First-principles data

(010) PdSeS surface (No. 29), 17.1 Å film
functional: HSE06+D3(BJ)-ATM
E_vac − E_CBM: 4.18 eV

WRh3 (P63/mmc), (0001) surface, 4.3 Å film
functional: DFT-PBEsol
average nearest-neighbor distance ⟨dNN⟩: 2.511 Å
slab thickness d between the centres of the outermost atoms: 2.146 Å
closest atom–atom distance: 2.511 Å